First-principles data

1. Ca2SnTe3 (Immm, orthorhombic), calculated at 300 K: r²SCAN+rVV10 frequency below which phonons contribute 50% of κ_L 50 cm⁻¹, frequency below which phonons contribute 90% of κ_L 87 cm⁻¹
2. gamma-Na2BeF4 (Pnma), at 300 K: r2SCAN frequency below which phonons contribute 50% of κ_L 65 cm⁻¹, frequency below which phonons contribute 90% of κ_L 159 cm⁻¹
3. zincblende gallium antimonide (F-43m, cubic), calculated at 600 K: r²SCAN+rVV10 frequency below which phonons contribute 50% of κ_L 39 cm⁻¹, frequency below which phonons contribute 90% of κ_L 84 cm⁻¹
4. PtSnSe4 (C2/m, monoclinic), calculated at 300 K: r²SCAN+rVV10 frequency below which phonons contribute 50% of κ_L 53 cm⁻¹, frequency below which phonons contribute 90% of κ_L 106 cm⁻¹
5. Dy3NiGaS7 (P6_3, hexagonal), calculated at 300 K: r2SCAN frequency below which phonons contribute 50% of κ_L 35 cm⁻¹, frequency below which phonons contribute 90% of κ_L 85 cm⁻¹
6. NiAlS2 (I212121), at 600 K: r2SCAN frequency below which phonons contribute 50% of κ_L 44 cm⁻¹, frequency below which phonons contribute 90% of κ_L 118 cm⁻¹
7. Ca6N2Se3 (R-3c), at 300 K: r2SCAN frequency below which phonons contribute 50% of κ_L 59 cm⁻¹, frequency below which phonons contribute 90% of κ_L 182 cm⁻¹
8. Ba2Fe2Ti4O13 (C2/m, monoclinic), calculated at 600 K: r²SCAN+U frequency below which phonons contribute 50% of κ_L 61 cm⁻¹, frequency below which phonons contribute 90% of κ_L 342 cm⁻¹